{"compound": "CO on the (0001) surface of θ-TaN with a full NH layer in the positions of the next N", "system": "associative (non-dissociative) adsorption at 1.12 nm⁻²", "method": "rev-vdW-DF2", "remark": "an idealized termination; a bond of the surface opens", "shortest adsorbate–surface C–N distance [Å]": 1.23}